Computed values

compound & case & method & remark & removal energy (at the easiest site found, with any ligands taken from the surface) [eV] \\
\hline
bare buckled-dimer Si(100), p(2×2) cell, following chlorine adsorption to 3.4 × 10¹⁴ cm⁻² & removal of one surface atom as SiCl2(g), 1.18 nm² surface cell & RPBE//r²SCAN+rVV10 & not checked against measurements; an upper bound & 4.06 \\